At the DFT-r2SCAN level, an O atom (bonded to 1 Ga and 2 Zn; 3.80 Å from the defect) at interstitial H (charge -1; as a hydroxyl; nearest metals In at 2.5 Å, Ga at 2.5 Å, Ga at 2.6 Å, Zn at 2.6 Å and In at 3.1 Å) in low-density non-crystalline InGaZnO4 (mass density 5.53 g/cm³) (remark: not checked against measurements; a learned potential made the glass; metals trap two of the electrons, and in HSE06 such forms are almost never as stable as charge +1; includes a lasting rearrangement of the glass; without the cell's charged background, about 0.2 eV higher per unit of positive charge; with the core hole its sign may differ) shows an initial-state O 1s binding-energy shift (relative to its element's mean in the defect-free film) of -0.01 eV and an initial-state O 1s binding-energy shift (relative to the same atom without the defect) of 0.11 eV.

According to DFT-r2SCAN, an O atom (bonded to 1 In and 2 Ga; 2.82 Å from the defect) at an O vacancy holding two H (charge 0; as two H on metals; the missing O was bonded to 3 In and 1 Zn; nearest metals In at 2.0 Å, In at 2.2 Å, In at 2.3 Å, Zn at 3.1 Å and Ga at 3.6 Å) in non-crystalline In–Ga–Zn oxide with [In]:[Ga]:[Zn] = 2:1:1 (remark: not checked against measurements; a learned potential made the glass; with the core hole its sign may differ) has an initial-state O 1s binding-energy shift (relative to its element's mean in the defect-free film) of 0.12 eV and an initial-state O 1s binding-energy shift (relative to the same atom without the defect) of 0.22 eV.